Computed values

compound  space group  case  theory  remark  result
Ba2Fe2Rh2SbAs3  C2  -  DFT (r2SCAN)  -  ΔE_f -0.61 eV/atom
BaZnCu  P-6m2  on the lattice of BaAuCu  DFT (r2SCAN)  -  electrical resistivity at 300 K 25.6 μΩ-cm
CaO7Ti2Zr  C2, monoclinic  -  hybrid DFT (HSE06)  -  conduction-band effective mass 2.22 m_0
Hf2O8SiZr  I-4, tetragonal  -  DFT (PBEsol)  -  ε_s 21.2
Au2BiIn2Sb  P-4m2, tetragonal  (001)-plane biaxial strain: +3%  hybrid DFT (HSE06)  doubtful  E_strain 12.02 meV atom⁻¹
Cs2NaAsBrCl5  I4mm  -  r²SCAN-L  -  conduction-band effective mass 0.59 m_0
B2 cobalt aluminide  Pm-3m, cubic  +3.6% [110]/[001] shear strain  GW (G0W0 from PBEsol)  -  electronic DOS in a window of about ±0.2 eV centered on the Fermi energy 0.418 states/eV per atom; Fermi-surface average of v_F 2.538 10⁵ m/s
AlInSe2  Cc, monoclinic  -  DFT (PBEsol)  doubtful: it relaxed to a cell whose proportions differ from the given one's by over 8%  direction-averaged hole mass m_h (harmonic mean) 0.513 m_0; isotropic shear modulus μ (Hill approximation) 14.70 GPa; Young's modulus (Voigt–Reuss–Hill average) 37.36 GPa; polycrystalline Poisson's ratio ν (Hill average) 0.271; longitudinal sound velocity v_l (polycrystalline) 3.116 km/s; polycrystalline transverse sound velocity 1.747 km/s
V4AuSnC2  P-6m2  -  rVV10  -  electronic DOS in a window of about ±0.2 eV centered on the Fermi energy 0.736 states/eV per atom
CdHg2Te4Zn  Pm, monoclinic  -  DFT (PBEsol)  -  bulk modulus B_0 43 GPa
L12 CrPd3  Pm-3m, cubic  -  PET-OMat-S (machine-learned potential)  not the ground state  softest optical mode frequency at q = 0 (negative if unstable) 139.5 cm-1
CoRuTa  P63/mmc, hexagonal  +3% [0001] uniaxial strain, lateral dimensions fixed  DFT (r2SCAN)  -  electronic DOS in a window of about ±0.2 eV centered on the Fermi energy 0.602 states/eV per atom; E_strain 16.91 meV atom⁻¹; uniaxial stress (tension positive) 12.76 GPa
AsGa2InN2  Imm2, orthorhombic  (001)-plane biaxial strain: +0.75%  DFT (PBEsol)  -  softest optical mode frequency at q = 0 (negative if unstable) 63.28 cm-1
YRhP  P-62m  -  PET-OMat-S (machine-learned potential)  -  ΔE_f -1.25 eV/atom
AuH5Rb2  I4mm, tetragonal  -  DFT (r2SCAN)  without LO-TO splitting  highest phonon wavenumber at q = 0 (without LO–TO splitting) 2077 cm-1
Ti4AlSnC2  P-6m2  -  DFT (r2SCAN)  -  ΔE_f -0.83 eV/atom